## clean W(110), H2O adsorbed on a full inhibitor layer of pyrrole (bound by pyrrole → C4H4N* + ½ H2; 4.7 per nm²), 1.48 nm² cell
rev-vdW-DF2//r2SCAN+rVV10 results
remark: r2SCAN+rVV10 missed its lab check on layers' densities and losses
non-dissociative adsorption energy (negative if bound): -0.43 eV

## amorphous HfO2 with 6.7 OH per nm², HfCl4 adsorbed on a full inhibitor layer of 1,2,4-triazole (bound by triazole + OH* → C2H2N3* + H2O; 4.2 per nm²), 1.19 nm² cell
optB88-vdW//r2SCAN+rVV10 results
remark: not checked against measurements; one patch of a glass that a learned potential made
non-dissociative adsorption energy (negative if bound): -1.45 eV

## bare TiN(100), Co(CO)3(NO) adsorbed on a full inhibitor layer of aniline (bound by aniline → C6H6N* + ½ H2; 4.5 per nm²), less one molecule per cell,, 1.78 nm² cell
optB88-vdW//r2SCAN+rVV10 results
remark: not checked against measurements; it binds more strongly between the inhibitors
non-dissociative adsorption energy (negative if bound): -0.60 eV

## amorphous SiO<sub>2</sub> slab terminated by 4.1 F per nm², methoxo(methyl)bis(methylcyclopentadienyl)hafnium adsorbed, 1.45 nm² cell
r2SCAN+rVV10 results
remark: not checked against measurements; one patch of a glass that a learned potential made; the adsorbed molecule has a nearly broken bond; the slab has a lower form
non-dissociative adsorption energy (negative if bound): -0.94 eV

## clean Cu(111), RuO4 adsorbed on a full inhibitor layer of butyl(dimethylamino)dimethylsilane (bound by SiMe2(nBu)(NMe2) → SiC8H20N* + ½ H2; 1.3 per nm²), less one molecule per cell,, 1.48 nm² cell
r2SCAN+rVV10 results
remark: not checked against measurements; a better pose may have been missed
non-dissociative adsorption energy (negative if bound): -3.87 eV

## clean Ru(0001), bis(cyclopentadienyl)dimethylhafnium adsorbed on a full inhibitor layer of butanethiol (bound by BuSH → C4H9S* + ½ H2; 5.7 per nm²), 1.57 nm² cell
r2SCAN+rVV10 results
remark: not checked against measurements
non-dissociative adsorption energy (negative if bound): -0.56 eV

## bare Mo(110), MoO2Cl2 adsorbed on a full inhibitor layer of benzenethiol (bound by PhSH → C6H5S* + ½ H2; 2.0 per nm²), less one molecule per cell,, 1.54 nm² cell
rev-vdW-DF2//r2SCAN+rVV10 results
remark: not checked against measurements
non-dissociative adsorption energy (negative if bound): -4.32 eV

## amorphous MoO<sub>3</sub> slab with a surface OH density of 4.1 per nm², modeling the native oxide on molybdenum, tetrakis(dimethylamido)hafnium adsorbed on a full inhibitor layer of bis(dimethylamino)dimethylsilane (bound by SiMe2(NMe2)2 + H* → SiC4H12N* + C2H7N; 2.0 per nm²), 1.46 nm² cell
optB88-vdW//r2SCAN+rVV10 results
remark: not checked against measurements; includes a rearrangement of the surface; one patch of a glass that a learned potential made
non-dissociative adsorption energy (negative if bound): -1.46 eV